Simulation summary

chenite Pb4Cu(SO4)2(OH)6 by r2SCAN → unsigned on-site spin magnetic moment (Cu, w/ SOC) 0.70 μ_B, total ms (with SOC) 1.00 μB per formula unit
triclinic Nb3S5 (space group P1, no. 1) by r2SCAN → electron occupation of the 4d subshell per niobium atom 4.1, electron occupation of the 3p subshell per sulfur atom 4.4, centroid of the occupied S 3p PDOS (EF = 0) -4.36 eV
orthorhombic NaTlCa2F8 (space group Pmmm, no. 47) by r2SCAN → electron effective mass for density of states calculations 1.0 m0, effective density of states at the conduction band edge at 300 K 2.5e+19 per cm³, spacing of the two lowest CBs 4.94 eV, mh* 3.0 m0, mdh* 13 m0, valence band effective density of states Nv at 300 K 1.2e+21 per cm³
C4H4N8O2 (space group P21/c) by r2SCAN+rVV10 shifted to the HSE06 gap → principal refractive index at 589 nm (axis inclined 43° to c) 1.49, n (E ∥ b, λ = 589 nm) 1.91, principal refractive index at 589 nm (25° from a) 2.29